Computed values

[LDA] Ga₃AlPBi₃ in Pmm2, #25 (remark: doubtful: it includes the strain energy of another functional's geometry): formation energy = -0.03 eV per atom
[HSE06] B4PAs2Sb in Pmm2: mean electron effective mass = 0.29 electron masses
[BEEF-vdW] Ca2CdTe2S in Immm: lowest optical phonon at the zone centre (negative if imaginary) = -68.72 cm⁻¹
[PBEsol0] K₆O₂S in P3̄1m, #162, at 1.5 GPa: calculated smallest direct gap = 2.860 eV
[PBEsol] AgAuI₂ in P6₃/mmc, #194 (remark: doubtful): static dielectric constant = 8.1
[HSE06] CsNaHgF₆ in P3m1, #156: lowest optical phonon at the zone centre (negative if imaginary) = -586.6 cm⁻¹
[PBEsol+SOC] Ce₂PdZnO₆ in R3̄, #148: calculated band gap = 0.00 eV
[HSE06] MgGeP₂ in I4̄2d, #122, +2.25% [100]/[001] shear strain: lowest optical phonon at the zone centre (negative if imaginary) = 115.0 cm⁻¹
[HSE06] NbNS in Immm, #71: calculated band gap = 0.00 eV
[OFR2] InB₄P₅ in Imm2, #44: formation energy = -0.20 eV per atom
[MACE-MPA-0 (machine-learned potential)] Cu₄SSeTe₂ in P3m1, #156, +1% equibiaxial strain in (101̄0): volume = 22.5 Å³ per atom
[PBEsol+D3(BJ)-ATM] BeCdO₂ in P4̄m2, #115 (remark: doubtful): mean electronic relative permittivity = 5.176, long-wavelength refractive index (mean over directions) = 2.275